compound & space group & case & measured & theory & result \\
\hline
Rb18La5TiSb12O36 & Cm & - & - & HSE06 & atomic volume 21.4 Å³ per atom \\
Ta8Nb8C6F & P3m1 & spin-unpolarized & - & r²SCAN & formation enthalpy -0.49 eV/atom \\
ordered Cd0.2Zn0.8Te0.8Se0.2 & Imm2 & - & - & r²SCAN with spin-orbit coupling & r2SCAN Rashba fraction of the CBM spin texture 0.00 %; valence-band-edge valley splitting calculated with r²SCAN 0.000 meV \\
Pd5B & P21/c & - & - & r²SCAN & shear elastic modulus 43 GPa; Young's modulus of elasticity 119 GPa \\
zinc-blende BeTe & - & - & - & r²SCAN & atomic volume 22.6 Å³ per atom \\
CuAl7W12O48 & P1 & - & - & HSE06 & calculated smallest direct gap 2.46 eV \\
ScTiGe4 & Amm2 & - & - & r²SCAN+rVV10 & density ρ 6.24 g/cm³; signed distance to the hull of all other phases (positive above) 16 meV atom⁻¹; cohesive energy of the solid 4.76 eV/atom; N(EF) 0.30 per eV per atom \\
Hf2CuN & P63/mmc & - & - & r²SCAN & atomic volume 14.9 Å³ per atom \\
ScPd12B6 & Cmc21 & - & - & r²SCAN & density ρ 9.21 g/cm³; signed distance to the hull of all other phases (positive above) 136 meV atom⁻¹; cohesive energy of the solid 5.01 eV/atom; N(EF) 0.31 per eV per atom \\
La3Au3Sb4 & I-43d & neutral Au monovacancy, Au-rich conditions & - & r²SCAN+rVV10 & energy of formation 1.04 eV \\
ZrVGe & P4/nmm & - & - & r²SCAN & atomic volume 17.0 Å³ per atom \\
ordered Mg0.6Cd0.4Te & R3m & - & - & r²SCAN & electronic dielectric permittivity εel (r2SCAN meta-GGA) 5.85 \\
Fe7Ga & I4/mmm & - & - & r²SCAN & maximum atomic magnetic moment μ_max 2.71 μB; magnetic polarization J 2.18 T; absolute value of the spin polarization at EF 35 %; energetic preference for ferromagnetism over the lowest-lying alternative ordering 82 meV per magnetic atom \\
CuInAl4S8 & F-43m & - & - & r²SCAN & magnetic moment per atom 0.00 μ_B/atom \\
Li3Cu8 & P-1 & (01-1) facet & - & r²SCAN & surface energy γ 1.18 J/m2 \\
Mg2Rh3Ga & Cmmm & - & - & r²SCAN & magnetic moment per atom 0.00 μ_B/atom \\
SnI4 & P21/c & - & SnI4 (Pa-3): cohesive energy = 1.91 eV per atom (heats of formation); SnI4 (cubic, Pa-3): density = 4.46 g/cm³ (298 K) & r²SCAN+rVV10 & density ρ 4.62 g/cm³; signed distance to the hull of all other phases (positive above) -86 meV atom⁻¹; cohesive energy of the solid 2.26 eV/atom \\
Ca5Ga6O14 & Cmc21 & F at an interstitial site & - & the study of a defect (r²SCAN, against HSE06's band edges, with one trapped carrier's self-interaction removed) & defect formation energy E_f (EF at midgap, most favorable chemical potentials) 1.16 eV; ΔEf of the interstitial (EF at mid-gap, μ of the pure element) -2.54 eV \\
FeSbSe & P21/c & - & - & r²SCAN+rVV10 & shear elastic modulus 97 GPa; Young's modulus of elasticity 230 GPa \\
CuAg & P4/mmm & - & - & r²SCAN & magnetic moment per atom 0.00 μ_B/atom \\
Ca5Ni2Sb & I4/mcm & - & - & PBEsol & density ρ 3.50 g/cm³; signed distance to the hull of all other phases (positive above) 38 meV atom⁻¹; N(EF) 0.65 per eV per atom \\
wurtzite-derived BeSiN2 & - & face: (1 0 0) & - & a search for surface states (r²SCAN) & calculated total extent of surface states into the band gap 2.95 eV; calculated in-gap extent of occupied surface states above the bulk VBM 0.92 eV; calculated energy depth to which empty surface states extend into the bandgap 2.03 eV \\
AlB2-type TaB2 & P6/mmm & dilute Ga solute & - & r²SCAN & enthalpy of dissolution per Ga atom 2.73 eV; dissolution energy of gallium at saturation 2.73 eV; Ga impurity relaxation volume Ω_rel 1.2 Å3 \\
LaNiSi2 & Cmcm & (131) surface & - & r²SCAN & r²SCAN ΔE_ads(H) -0.32 eV; r²SCAN ΔE_ads(S) -2.23 eV; E_ads(H) − E_ads(S) (r2SCAN) 1.91 eV \\
HfZr5N3 & Cmmm & (010) facet & - & BEEF-vdW, on RPBE's structures & adsorption energy ΔE_ads of CO calculated with the BEEF-vdW functional -2.27 eV \\
LiSrN & Pnma & - & - & r²SCAN & density ρ 3.63 g/cm³; signed distance to the hull of all other phases (positive above) -13 meV atom⁻¹; cohesive energy of the solid 3.32 eV/atom \\
ordered In0.25Al0.75P & P-43m & Si at the P position & - & r²SCAN, against HSE06's band edges & EC − ED 2.22 eV; depth of the deepest CTL from the closest band edge 0.77 eV; acceptor transition level of the dopant relative to the valence-band maximum 0.77 eV \\
Nb2Al3 & Fdd2 & - & - & r²SCAN & density ρ 5.45 g/cm³; signed distance to the hull of all other phases (positive above) 60 meV atom⁻¹; cohesive energy of the solid 5.10 eV/atom; N(EF) 0.53 per eV per atom \\
Ru2VIn & Fm-3m & (100) surface & - & r²SCAN & surface energy γ 2.36 J/m2 \\
CaEuIn & Pnma & - & - & r²SCAN & formation enthalpy -0.46 eV/atom \\
Mo2IrB2 & Pnnm & (210) surface & - & r²SCAN & surface energy γ 3.07 J/m2 \\
SrY2Se4 & Pnma & - & - & r²SCAN & formation enthalpy -2.27 eV/atom \\